DFT results

| Compound | Space group | System | Theory | Remark | Result |
|---|---|---|---|---|---|
| aqueous species SiO<sub>2</sub>(C<sub>9</sub>H<sub>6</sub>NO)(OH)²⁻ | - | tetrahedral, singlet, ligand bound by 1 phenolic O; ligand, in any protonation state: 8-hydroxyquinolinate | ωB97M-V/SMD//B3LYP-D4 with no outer waters | - | HOMO energy -7.781 eV; LUMO energy (may be a diffuse state) 0.560 eV; gas-to-solution transfer energy (continuum solvent model) -948.5 kJ/mol; total dipole moment (COM origin) 29.32 D |
| a 4-layer stack of WS2 in AbA CaC BcB CbC stacking | - | sites lettered from the bottom, anions in capitals | optB86b-vdW | not checked against measurements; this method probably binds layers somewhat too strongly | binding energy per pair of adjacent layers 25.16 meV/Å² |
| amorphous In-Ga-Zn oxide (In:Ga:Zn = 3:2:1) | - | Ga atom (bonded to 4 O; 3.86 Å from the defect) at an O vacancy holding one H (charge -1; as H on metal; the missing O was bonded to 1 In, 1 Ga and 1 Zn; nearest metals Zn at 1.9 Å, Ga at 1.9 Å, In at 2.2 Å, Ga at 3.2 Å and In at 3.7 Å) | r2SCAN | such values missed their lab check; a learned potential made the glass; metals trap two of the electrons, and in HSE06 such forms are almost never as stable as charge +1; the sign means little, as η is near 1 | ⁷¹Ga quadrupolar coupling constant C_Q -12.2 MHz; asymmetry η<sub>Q</sub> of the quadrupole coupling tensor 0.92 |
| a single Ir adatom at a B step (with a triangular microfacet), with Ti in every second site of its edge, of Ir(111) | - | - | transition-state theory on r2SCAN+rVV10 | this method missed its lab check on barriers; the adatom is metastable, as it's lower once it enters or rearranges the surface; the added element's arrangement is assumed; the prefactor is assumed, and may be tenfold off | exchange-mediated step-descent rate per path, 25 °C 1.2e+09 s⁻¹; exchange-mediated step-descent rate per path, 100 °C 5.7e+09 s⁻¹; exchange-mediated step-descent rate per path, 250 °C 3.3e+10 s⁻¹; exchange-mediated step-descent rate per path, 400 °C 8.7e+10 s⁻¹ |
| amorphous In-Ga-Zn oxide (In:Ga:Zn = 1:3:6) | - | O atom (neighbours Zn at 1.89 Å (which has 3 O), Zn at 1.99 Å (5 O), Zn at 2.00 Å (4 O), In at 2.23 Å (5 O)), defect-free, quenched sample 5, 1 eV broadening, energy scale calibrated to ZnO's measured peak | r2SCAN with half a core hole | not checked against measurements; a learned potential made the glass | O K-edge absorption cross section at the 1st of 3 peaks 0.73 Mb; O K-edge absorption cross section at the 2nd of 3 peaks 1.00 Mb; absolute height of the 3rd of 3 oxygen K-edge absorption peaks 1.04 Mb |
| amorphous InZnO_x (In/Zn = 1/5) | - | O atom (bonded to 4 Zn at 1.93 to 2.00 Å), pristine structure from quench run 5 | HSE06 on r2SCAN geometries | such values missed their lab check; a learned potential made the glass | NQCC C_Q for ¹⁷O -1.80 MHz |
| chlorine-passivated Si(100)-2×1 surface with a single Cl on every dimer atom | - | O atom (in C4H11O3P; bonded to P, and to Si of the surface) of reacted BuPO3H2 (bonded to the surface, from which Cl came loose), surface coverage 0.42 nm⁻² | r2SCAN ΔSCF on r2SCAN+rVV10 geometries | its lab check passed, but had no case like this; other products may be lower | E<sub>B</sub>(O 1s) (adsorbate-free surface E<sub>vac</sub> = 0, calibrated to one experimental line) 538.56 eV |
| HfSe<sub>2</sub>-supported HfSSe layer (Se-Hf-S upward) in AbC AcB registry | - | sites labeled bottom to top, uppercase for anions and lowercase for cations, strained to the same lattice parameter | rev-vdW-DF2 | not checked against measurements; sensitive to the choice of valence shells | distance from the top atomic plane of the lower layer to the bottom atomic plane of the upper layer 3.107 angstrom |
| non-crystalline In–Ga–Zn oxide with [In]:[Ga]:[Zn] = 1:1:2 | - | O atom (neighbours Ga at 1.89 Å (which has 4 O), Zn at 2.01 Å (4 O), Zn at 2.03 Å (5 O), In at 2.12 Å (6 O)), defect-free quenched configuration #6, spectral broadening 1 eV, measured ZnO peak used as the energy calibration standard | LAK with a full core hole on r2SCAN geometries | not checked against measurements; a learned potential made the glass | O K-edge absorption cross section at the 1st of 2 peaks 1.11 Mb; O K-edge absorption cross section at the 2nd of 2 peaks 0.50 Mb |
| gaseous LaCl2(OEt) | - | name: dichloro(ethoxo)lanthanum | ωB97X-D3(BJ) | - | r(La-Cl) (center to ligand) 2.624 angstrom; La–O interatomic distance 2.132 angstrom; ∠Cl–La–Cl 121 deg; smallest ∠(Cl–La–O) 115 deg; widest angle at lanthanum between La–Cl and La–O bonds 116 deg |
| otherwise clean Ge(001)-2×1 under −1.5% in-plane strain | - | reaction GeH3* → GeH2* + H* (decomposition of an adsorbed fragment; the group's H moves to a surface Ge atom that is three or more bonds from its site) at the two atoms of one dimer (Ge-GeH3 and Ge-H), in-plane supercell area 2.48 nm² | RPBE//r2SCAN+rVV10 | not checked against measurements | reaction energy (ΔE<sub>rxn</sub>) 0.73 eV; reaction energy to the product, at the best site found -0.19 eV |
| diamond (C) | - | B–O defect pair (B<sub>C</sub>–O<sub>C</sub>), charge 0, spin 1/2, about Cs symmetry, nucleus: B with 3 C at 1.56 to 1.58 Å and 1 O at 1.58 Å, part of the defect, 2.81 Å from the atom with the most spin | PBEsol on HSE06 geometries | - | isotropic ¹¹B hyperfine coupling constant 0.19 MHz; ¹¹B anisotropic hyperfine constant b (A∥ = a + 2b) 1.18 MHz; nuclear quadrupole coupling constant of ¹¹B 3.42 MHz; ∫(ρ↑ − ρ↓) dV over the atom's Voronoi cell 0.004 electrons |
| wurtzite AlN with Ga on 12.5% of the cation sites and La on 12.5% of the cation sites | - | stress-free, one quasi-random Al36Ga6La6N48 cell, uniform polarization reversal through the layered hexagonal structure | PBEsol | not checked against measurements | polarization reversal barrier 264.6 meV per formula unit; E<sub>reversed</sub> − E<sub>initial</sub> (dopants fixed in place) 2.6 meV per formula unit; ½ΔP on switching, c-axis component 124.5 μC cm⁻² |
| silanol-terminated alpha-quartz SiO<sub>2</sub> (0001) surface, 9.7 OH nm⁻², all geminal | - | etch step (*O)2Si(OH)2 + HF(g) + NH3(g) → (*O)2SiF(OH) + H2O(g) + NH3(g) (HF replacing OH, with NH3 as the proton's relay), 1.44 nm² slab cell | r2SCAN+rVV10 | not checked against measurements | reaction energy ΔE = E(separated products) − E(separated reactants) -0.12 eV; ΔE<sub>rxn</sub> (separated reactants → adsorbed products, before desorption) -0.91 eV; E<sub>des</sub> of both gaseous products 0.79 eV |
| the aqueous cleavage of the Ge-O bond of GeH2(SiH3)-OH (a cluster model of SiGe) by water | - | 3 further explicit waters, in pure water, associative path | r2SCAN-D4/SMD//B3LYP-D4 | this method missed its lab check; the change with temperature is unreliable | log10 of the reaction rate per bond in 1/s from the Eyring equation for pure water at 80 °C -1.8; log10 of the reaction rate per bond in 1/s from the Eyring equation for pure water at 160 °C -0.5 |
| amorphous In-Ga-Zn oxide (In:Ga:Zn = 4:1:1) | - | O atom (bonded to 1 In, 1 Ga and 1 Zn; 3.97 Å from the defect) at interstitial H (charge -1; as H on metal; nearest metals In at 1.9 Å, In at 2.0 Å, In at 2.7 Å, In at 2.9 Å and In at 3.5 Å) | HSE06 on r2SCAN geometries | such values missed their lab check; a learned potential made the glass; usually not the lowest form at this charge | NQCC C_Q for ¹⁷O 4.34 MHz |
| shorted capacitor of polar (Pca21) Hf0.5Zr0.5O2 (001) on Ti-ended TiN(111) and under Nb-ended NbN(111) | - | 8 cation planes thick, ordered alloy, rock-salt TiN and rock-salt NbN strained to fit the film, abrupt single-domain model, polarization counted from cubic fluorite, polarized away from the top interface, at the interface that the polarization points away from | r2SCAN+rVV10 | not checked against measurements; an electrode reconstructed; the film became distorted at an interface | distance between the film's outermost cation plane and the first electrode plane 2.82 angstrom; first-layer buckling of the electrode 0.25 angstrom; net charge of the nearer electrode half by Bader partitioning, normalised to interface area 4.77 e/nm²; average Bader charge per O atom in the film's outermost O layer -1.34 e; max. height of film O above the film's terminating cation layer 1.60 angstrom |
| the reaction BHCl* → BH* + Cl* on Rh(100) | - | - | optB88-vdW//rev-vdW-DF2 | the same calculation in rev-vdW-DF2 missed its lab check | intrinsic activation energy of the surface step, from the adsorbed reactant 0.02 eV |
| free-standing (112) slab of tetragonal (P42/nmc) Hf<sub>0.5</sub>Zr<sub>0.5</sub>O<sub>2</sub> with 8 cation layers | - | hkl for a 3.6 × 3.6 × 5.2 Å cell, Hf/Zr planes alternating, 1 × (O → NH) per face per 37 Å² | r2SCAN+rVV10 | not checked against measurements; it may have no barrier to the lower form; sensitive to the arrangement of H; only metastable | magnitude of the vacuum-level step across the film 0.00 eV |
| TiAl3 | I4/mmm | D022 structure, in tension along [100], other stresses relaxed | r2SCAN | - | strain energy at 1% tensile strain 0.8 meV atom⁻¹; strain energy at 2.5% tensile strain 5.1 meV atom⁻¹; strain energy at 5% tensile strain 19.9 meV atom⁻¹; strain energy at 7.5% tensile strain 43.9 meV atom⁻¹; strain energy at 10% tensile strain 76.3 meV atom⁻¹; strain energy at 12.5% tensile strain 115.4 meV atom⁻¹ |
| β-Si<sub>3</sub>N<sub>4</sub>(0001) (NH<sub>2</sub>: 6.0 nm⁻², NH: 6.0 nm⁻²) | - | band of the bend of NH bonded to two B and Si (mixed with the bend of NH bonded to two Si; the lower in wavenumber of 2 such; one mode per cell) at the reacting site after the step N-H* + B2H6 → N-B2H5* + H2, 1.5 nm² per periodic cell | rev-vdW-DF2 | such values missed their lab check in r2SCAN+rVV10; the product may have lower forms | ν̃_harm 1157 cm^-1 |
| monoclinic ZrO<sub>2</sub>(-111) hydroxylated to 4.5 bridging OH/nm² | - | reaction O-Zr(NEt2)3* + H2O → O-Zr(NEt2)2(OH)* + HNEt2 (co-reactant's ligand exchange; following O-H* + Zr(NEt2)4 → O-Zr(NEt2)3* + HNEt2; the grafted Zr is bonded to two O of the surface), A<sub>cell</sub> = 1.33 nm² | RPBE//r2SCAN+rVV10 | not checked against measurements; other bonds change too | reaction energy after byproduct desorption, relative to the separated reactants -2.12 eV; energy of the adsorbed products relative to the separated reactants, prior to desorption -0.29 eV |
| NaCl-type ZnO with 25% Li and 25% Al substitution on the cation sublattice | - | no applied stress, one SQS realization with cell contents Zn<sub>24</sub>Li<sub>12</sub>Al<sub>12</sub>O<sub>48</sub> | r2SCAN+rVV10 | - | effective CN of O 5.3; mean O bond length 2.034 angstrom |
| aqueous Mo-O scission with OH⁻ as the etching species (MoO<sub>2</sub>(OH)-OMoO<sub>2</sub>OH cluster for MoO<sub>3</sub>) | - | explicit solvation by 6 extra waters, 1 molar etchant, hydrolytic mechanism | LC-ωPBE-D3(BJ)/SMD//B3LYP-D4 | this method missed its lab check; the change with temperature is unreliable; the metal has fewer neighbors than in many solids, so may react far more easily than its film; the metal may hold too few waters; ωB97M-V's barriers on metals are below measured ones; forms with a further bridge, which can be much lower, were left out | log10 of the per-bond transition state theory rate in s⁻¹ at 80 °C in 1 M etchant 7.3 |